First-principles data

Task: estimate the r2SCAN+rVV10 result for tetradymite (Bi14Te13S8) [R-3].
Answer: formation energy -0.33 eV/atom

Task: estimate the r2SCAN result for CaAg3 [Pmmn].
Answer: formation energy -0.19 eV/atom

Q: What does r2SCAN give for CsTl2F7 [Cmmm]?
A: The formation energy is -2.26 eV/atom.

Q: What does r2SCAN give for Bi2MgZrO6 [R3]?
A: The formation energy is -2.31 eV/atom.

Task: estimate the r2SCAN result for Ba2Pt4CuSn3 [P-4m2].
Answer: formation energy -0.73 eV/atom

Q: What does r2SCAN give for Ba3ZnRu2O9 [P-3m1]?
A: The formation energy is -2.12 eV/atom.

Task: estimate the r2SCAN result for Mo2CoNi [Pmmm].
Answer: formation energy 0.08 eV/atom

Task: estimate the r2SCAN result for Rh2FeSn [I4/mmm].
Answer: formation energy -0.38 eV/atom